vacuum-separated HfO<sub>2</sub> (001) slab containing 6 cation planes and constructed from the tetragonal structure (space group P42/nmc), indexed with a = 3.6 Å, b = 3.6 Å, c = 5.2 Å, 1 × (O → 2 F) per 25 Å² surface cell on each side by HSE06 on r2SCAN+rVV10 geometries (remark: not checked against measurements; the film left that phase as it relaxed, and what it became depends on the search; the bare film is only metastable) => energy change from the bare film (per O replaced by 2 F, taking up HF and giving off H2O, negative if favorable) -2.886 eV
vacuum-separated ZrO<sub>2</sub> (001) slab containing 6 cation planes and constructed from the tetragonal structure (space group P42/nmc), reference cell for hkl: 3.6 × 3.6 × 5.2 Å, adsorbate loading per face: 2 HF per 26 Å² by PBEsol on r2SCAN+rVV10 geometries (remark: not checked against measurements; the bare film is only metastable; it may have no barrier to the lower form; only metastable) => energy change from the bare film (per HF taken up, negative if favorable) -1.523 eV
unsupported 6-cation-layer (001) slab cleaved from ferroelectric o-Hf<sub>0.5</sub>Zr<sub>0.5</sub>O<sub>2</sub> (Pca21), c-axis polarization, plane-by-plane Hf/Zr alternation, 1×2 surface supercell, 1 extra O²⁻ on the positive surface and as many missing from the negative surface per 53 Å² by r2SCAN+rVV10 (remark: not checked against measurements; it may have no barrier to the lower form; rough, as the bare film leaves this phase; only metastable) => energy change from the bare film (per pair of charges put on the faces, negative if favorable) 2.815 eV
a free-standing (0001) film of 6 cation layers cut from wurtzite (P63mc) ZnO, 2×2 cell, with 3 × (OH⁻ added on the positive face and H⁺ added on the negative face) per 36 Å² cell by r2SCAN on r2SCAN+rVV10 geometries (remark: not checked against measurements; unsure, as the film's gap is nearly or fully closed in r2SCAN+rVV10; includes the effect of the field from its faces' net charge; the bare film is only metastable) => energy change from the bare film (per pair of charges put on the faces, taking up H2O, negative if favorable) -1.565 eV